Hf₃S₄Se₄Ta [Cm, #8], neutral V_Se (site 4 of 4), 24 atoms/cell
functional: HSE06+D3(BJ)
density of states within about 0.4 eV of the Fermi energy: 0.295 states/eV per atom

MgRh₂ [Fd3̄m, #227], Ca_Mg, 1 of 8 replaced
functional: MS0
density of states within about 0.4 eV of the Fermi energy: 0.845 states/eV per atom

delafossite PdCoO2 [R-3m]
functional: GGA-PBEsol
density of states within about 0.4 eV of the Fermi energy: 0.330 states/eV per atom

La2Pt6PdB [R-3m], Y substituting for La, 1 in 8
functional: r2SCAN+SOC
density of states within about 0.4 eV of the Fermi energy: 0.516 states/eV per atom

SiTa₂ [I4/mcm, #140], Mo_Si, 1 of 8 replaced
functional: HSE
density of states within about 0.4 eV of the Fermi energy: 0.509 states/eV per atom

Cu2AgAsS4 [C2]
functional: WC
density of states within about 0.4 eV of the Fermi energy: 0.208 states/eV per atom

Cu₃Pt₂ [P4₂/m, #84], neutral V_Pt, 40 atoms/cell
functional: v2-sregTM
density of states within about 0.4 eV of the Fermi energy: 0.614 states/eV per atom

β-CNb₂ [P3̄1m, #162], Rh_Nb, 1 of 18 replaced
functional: HSE
density of states within about 0.4 eV of the Fermi energy: 0.317 states/eV per atom

D019 Ir₃W, Ni_W, 1 of 6 replaced
functional: DFT-LDA
density of states within about 0.4 eV of the Fermi energy: 0.703 states/eV per atom
spin polarisation in the vicinity of the Fermi level: -5.03 %
net spin magnetisation per cell: 0.943 μ_B
maximum local spin moment: 0.461 μ_B

Ta2NiPd3Au2 [C222]
functional: BEEF-vdW
density of states within about 0.4 eV of the Fermi energy: 0.674 states/eV per atom
energy relative to the composition-weighted average of TaPd₂Au and TaNi₂Au in their I4/mmm forms: 22.34 meV atom⁻¹

In10Sn4Bi [I4/m], Ag substituting for In (8-fold site), 1 in 20
functional: r²SCAN
density of states within about 0.4 eV of the Fermi energy: 0.356 states/eV per atom

Pt₄SSe₉V [P3m1, #156], neutral Vac_Pt (site 3 of 4), 45 atoms/cell
functional: vdW-DF-C09
density of states within about 0.4 eV of the Fermi energy: 0.457 states/eV per atom
spin polarisation in the vicinity of the Fermi level: 34.14 %
net spin magnetisation per cell: 3.733 μ_B
maximum local spin moment: 1.597 μ_B